Computed values

[PBEsol on r2SCAN+rVV10 geometries] TiO2 in the rutile structure with Ti partially replaced by Al and Ta (1 and 1, respectively, in 8 formula units), most stable candidate in the search, 0% biaxially strained (001) layer with Cm symmetry, rutile prototype axes with b ≥ a (remark: this method missed its lab check): high-frequency dielectric constant along a = 6.50, electronic dielectric constant ε∞ along b = 6.50, optical dielectric constant along the c axis = 7.51
[PBE0-D3(BJ)] gas-phase reaction IrCp(CO)2 → IrCp(CO) + CO: R(Ir-C_LG) in the reactant, LG = leaving group = 1.841 Å, cumulative Wiberg-Mayer bond order of the leaving ligand to the remaining fragment = 1.13, relaxed bond force constant k_relaxed for the bond that dissociates = 442 N/m, q_Bader(leaving ligand) in the reactant = -0.18 e, vertical electronic dissociation energy (unrelaxed fragments) = 325 kJ mol⁻¹
[r2SCAN] La-doped wurtzite Al0.67Sc0.33N with La on 12.5% of cation sites, 0 GPa, Al26Sc16La6N48 quasirandom supercell, single configuration, one polar domain (remark: not checked against measurements): piezoelectric tensor component e33 = 2.11 C m⁻², piezoelectric tensor component e31 = -0.68 C m⁻², piezoelectric tensor component e15 = -0.38 C m⁻², piezoelectric stress constant e31,f of a clamped thin film = -1.86 C m⁻²
[PBEsol on rescaled r2SCAN geometries] cubic ruthenium monosilicide in Pm-3m, freestanding 0.41 nm thick membrane with (110) surface orientation, made, 2-layer slab: N(EF) = 0.732 states/(eV atom)
[r2SCAN+rVV10] layered hexagonal (held flat) Ga0.75Sc0.25N with Al on 50% of the cation sites, stress-free, one quasi-random Al24Sc12Ga12N48 cell: average volume per cation = 21.79 Å³, c/a ratio = 1.277
[LAK on r2SCAN geometries] low-density amorphous InGaZnO4 (4.75 g/cm³), O atom (bonded to 2 In, 1 Ga and 1 Zn at 1.86 to 2.31 Å), undefected host, quenched structure no. 5 (remark: such values missed their lab check; a learned potential made the glass): ¹⁷O NMR quadrupolar coupling parameter C_Q = -1.76 MHz
[scalar-relativistic Hartree-Fock] free pair of neutral selenium and thallium atoms, lowest state found, referenced to the free atoms (remark: not checked against measurements; lacks spin-orbit coupling, which matters here): pair interaction energy at an interatomic distance of 1.8 Å = 6.200 eV, pair interaction energy at an interatomic distance of 2 Å = 1.492 eV, pair interaction energy at an interatomic distance of 2.2 Å = -0.419 eV
[r2SCAN+rVV10 with HSE06 band edges] 3R-moly disulfide in R3m, O_{i} center (remark: a further charge may be stable; a lower state may be missing): only thermodynamically stable charge state = 0.00 e
[r2SCAN+rVV10] bare (110) face of tungsten, inhibitor layer of iodoethane (bound by EtI → C2H4* + I* + ½ H2), A = 1.48 nm² per cell (remark: this method missed its lab check on layers' densities and losses; the first product reacted further): reaction energy per molecule for raising the grafting density from 0 to 0.7 nm⁻² = -3.46 eV, reaction energy per molecule for raising the grafting density from 0.7 to 1.3 nm⁻² = -3.46 eV, reaction energy per molecule for raising the grafting density from 1.3 to 2 nm⁻² = -3.23 eV, reaction energy per molecule for raising the grafting density from 2 to 2.7 nm⁻² = -2.39 eV, reaction energy per molecule for raising the grafting density from 2.7 to 3.4 nm⁻² = -0.43 eV
[PBEsol on r2SCAN+rVV10 geometries] (0001) slab of Al0.67Sc0.33N in the wurtzite structure between the RuO2 faces of shorted SrRuO3(001) electrodes, 8 cation planes thick, ordered alloy with zigzag chains of the rarer cation, cubic perovskite SrRuO3 strained to fit the film, single domain (remark: the same calculation in r2SCAN+rVV10 missed its lab check; the electrode is strained by up to 6.2%; an electrode reconstructed; an interface reacted; a band edge is near the Fermi level in r2SCAN+rVV10, so carriers may spill into the film; includes any change in the interface's bonding): electron barrier change ΔΦn upon polarization switching (away from the electrode minus toward it) = 1.23 eV
[r2SCAN + dilute-defect thermodynamics with r2SCAN vibrations] orthorhombic HfAl in Cmcm, Hf_{i} center, in an interstitial hole (non-split), lowest formation energy among the sites found (remark: not checked against measurements): base-10 logarithm of the equilibrium number of defects per lattice site at 400 °C in the stoichiometric compound = -31.3, log10 ceq (per lattice site) at 400 °C, Al-rich by 0.2 at.% = -34.8, log10 ceq (per lattice site) at 400 °C, Hf-rich by 0.2 at.% = -27.9
[HSE06] baddeleyite-type hafnium(IV) oxide, nearest-neighbor Sc_{Hf}–H_{i} pair, spin-polarized, total moment 1 μB at charge state -1 and 0 μB at charge state -2 (remark: one charge is never the lowest (negative U); the pair isn't bound at some charges; one vibration describes it poorly; the host also self-traps holes; such barriers missed their lab check, and real ones can be far lower): classical hole-capture energy barrier from the crossing of the configuration-coordinate curves, initial charge -2 = 0.74 eV